First-principles data

Ni5Al6 (Immm) was studied in PET-OMat-S (machine-learned potential), where its bulk modulus equals 141 GPa.

Within PET-OMAD-S (machine-learned potential), Ta2NbW2Si4 (C2/m) is found to have a bulk modulus of 182 GPa.

Sc₅HfAg₄ (P4/mmm) was studied in r2SCAN, where its bulk modulus equals 86 GPa.

Within PBEsol, UNi₂Sn (Fm-3m) is found to have a bulk modulus of 163 GPa.

Within r2SCAN, Ni₂Pt₇ (Fmmm) (remark: doubtful) is found to have a bulk modulus of 252 GPa.

Mn3Cu2IrSi6 (C2/m) was studied in SevenNet-0 (machine-learned potential), where its bulk modulus equals 180 GPa.

NbV₄Rh (F-43m) was studied in PBEsol, where its bulk modulus equals 206 GPa.

Within MACE-MPA-0 (machine-learned potential), CoCu₅ (P2/m) (in the AlCu₅ lattice) is found to have a bulk modulus of 106 GPa.